Computed values

Task: estimate the GGA-PBEsol result for Rh<sub>2</sub>IrTa<sub>3</sub>(101) (space group P4/mmm, tetragonal) (t<sub>film</sub> = 5.5 Å).
Answer: work function φ 4.26 eV

Q: What does GGA-PBEsol give for IrTi<sub>3</sub>(110) (space group Fm-3m, cubic) (t<sub>film</sub> = 11.0 Å)?
A: The work function φ is 4.34 eV.

Q: What does r²SCAN give for Ni<sub>5</sub>Fe<sub>4</sub>(100) (space group I4/mmm, tetragonal) (t<sub>film</sub> = 7.5 Å)?
A: The work function φ is 4.17 eV.

Task: estimate the r²SCAN result for InAu<sub>8</sub>(100) (space group C2/m, monoclinic) (t<sub>film</sub> = 17.2 Å) (remark: doubtful).
Answer: work function φ 4.91 eV

Q: What does GGA-PBEsol give for the (0001) face of GaSb (gallium(III) antimonide) (space group R-3m, rhombohedral) (t<sub>film</sub> = 14.2 Å)?
A: The work function φ is 4.88 eV.
As measured, GaSb (cubic, F-43m) has a work function of 4.76 eV (300 K).

Q: What does r²SCAN give for AuPdYMg(110) (space group F-43m, cubic) (t<sub>film</sub> = 7.2 Å)?
A: The work function φ is 3.44 eV.

Q: What does HSE give for AlZnCu<sub>4</sub>(010) (space group C2/m, monoclinic) (t<sub>film</sub> = 5.2 Å)?
A: The work function φ is 4.22 eV.

Task: estimate the GGA-PBEsol result for Ga<sub>2</sub>BaGe<sub>2</sub>(10-11) (space group P-3m1, trigonal) (t<sub>film</sub> = 10.0 Å) (remark: doubtful).
Answer: work function φ 3.46 eV

Q: What does GGA-PBEsol give for Zr<sub>3</sub>Sc<sub>2</sub>C<sub>4</sub>(110) (space group C2/m, monoclinic) (t<sub>film</sub> = 12.5 Å)?
A: The work function φ is 3.48 eV.

Task: estimate the GGA-PBEsol result for the (010) face of Mn<sub>2</sub>B (dimanganese boride) (space group Fddd, orthorhombic) (t<sub>film</sub> = 7.1 Å).
Answer: work function φ 4.54 eV

Task: estimate the r2SCAN+D3(BJ)+SOC result for Ga<sub>2</sub>NbZr<sub>3</sub>C<sub>2</sub>(11-20) (space group P3m1, trigonal) (t<sub>film</sub> = 4.9 Å).
Answer: work function φ 3.44 eV

Q: What does GGA-PBEsol give for CuCaO<sub>2</sub>(001) (space group Cmcm, orthorhombic) (t<sub>film</sub> = 5.7 Å)?
A: The work function φ is 3.75 eV.

Q: What does v2-sregTM give for BiAu<sub>4</sub>Pd<sub>4</sub>(110) (space group I4/mmm, tetragonal) (t<sub>film</sub> = 12.3 Å)?
A: The work function φ is 5.06 eV.

Task: estimate the HSE result for GaRuMnTa(110) (space group F-43m, cubic) (t<sub>film</sub> = 6.4 Å) (remark: doubtful).
Answer: work function φ 4.66 eV

Task: estimate the HSE result for MoW<sub>3</sub>C<sub>4</sub>(11-20) (space group P-6m2, hexagonal) (t<sub>film</sub> = 4.3 Å).
Answer: work function φ 4.49 eV

Q: What does GAM give for the (101) surface of Ti4Pd4Au3 (space group I4/mmm) (9.9 Å film)?
A: The work function φ is 3.80 eV.

Q: What does r²SCAN give for the (110) surface of ScHfRuCo (space group F-43m) (6.7 Å film)?
A: The work function φ is 4.25 eV.

Q: What does r²SCAN give for Cu<sub>3</sub>NiPt<sub>2</sub>(001) (space group I4<sub>1</sub>/amd, tetragonal) (t<sub>film</sub> = 5.5 Å) (remark: doubtful: the cells may be in different spin or electronic states, so their differences needn't come from the stated change)?
A: The work function φ is 5.16 eV.

Q: What does optB86b-vdW give for Ag<sub>2</sub>TeS(110) (space group Cmc2<sub>1</sub>, orthorhombic) (t<sub>film</sub> = 12.2 Å)?
A: The work function φ is 4.51 eV.

Task: estimate the r²SCAN result for AgPd<sub>2</sub>Hf(110) (space group P4/mmm, tetragonal) (t<sub>film</sub> = 4.8 Å).
Answer: work function φ 4.23 eV

Task: estimate the GGA-PBEsol result for Pt<sub>5</sub>Rh<sub>5</sub>Nb<sub>2</sub>(100) (space group C2/m, monoclinic) (t<sub>film</sub> = 15.6 Å).
Answer: work function φ 4.70 eV

Task: estimate the r²SCAN result for the (10-10) surface of SrAu6Si (space group R-3m) (3.9 Å film).
Answer: work function φ 4.15 eV

Task: estimate the r²SCAN result for GaOsNbMg(110) (space group F-43m, cubic) (t<sub>film</sub> = 15.5 Å).
Answer: work function φ 4.22 eV

Q: What does r2SCAN+SOC give for the (001) surface of CaIn3Bi2 (space group C2/c) (13.2 Å film)?
A: The work function φ is 3.89 eV.